{"compound": "Cd2TeSe", "space_group": "P-4m2", "system": "(100) surface, ending in CdSe over CdTe, from the bulk band edges", "method": "r2SCAN+rVV10", "EA [eV]": 4.70}
{"compound": "apatite-type Ba5Mn3O12F", "system": "(10-11) face, terminated by half a plane of O over Ba, half a plane of O and O, from the bulk band edges", "method": "r2SCAN+U", "EA [eV]": 2.36}
{"compound": "tetragonal AgAlTe2", "space_group": "I-42d", "system": "(110) face, terminated by Te over AgAl, from the bulk band edges", "method": "HSE06", "EA [eV]": 3.54}
{"compound": "monoclinic BaSi(PO4)2", "space_group": "C2/m", "system": "(11-2) face, terminated by O over O and 2 O, from the bulk band edges", "method": "HSE06", "EA [eV]": 1.50}